DFT results

Formula, Symmetry, Case, Method, Result
BaNb₂O₁₁P₂, "R-3c, No. 167", -, DFT-r2SCAN, dν/dP of the highest-wavenumber mode 4.3 cm-1/GPa; mode Grüneisen parameter of the highest-frequency phonon 0.17; minimum phonon Gruneisen parameter with a low-frequency cutoff of 50 cm-1 -0.32; B0 46 GPa
Ba₄STe₃, "Pmmm, No. 47", -, r2SCAN+rVV10, vibrational contribution to the free energy at 50 K 15 meV/atom; vibrational contribution to the free energy at 100 K 7 meV/atom; vibrational contribution to the free energy at 200 K -25 meV/atom; vibrational contribution to the free energy at 298 K -69 meV/atom; vibrational contribution to the free energy at 600 K -249 meV/atom; vibrational contribution to the free energy at 1000 K -548 meV/atom
F₂O₃Te₂, "P-1, No. 2", at 300 K, r2SCAN+rVV10, frequency below which phonons contribute 50% of κL in 100 nm grains 51 1/cm; frequency below which phonons contribute 90% of κL in 100 nm grains 297 1/cm
AuS, "C2/m, No. 12", at 300 K, r2SCAN+rVV10, median speed of heat-carrying phonons along the highest-κ direction 1.8 km/s; median relaxation time τ of the heat carriers in the direction of maximum thermal conductivity 26 ps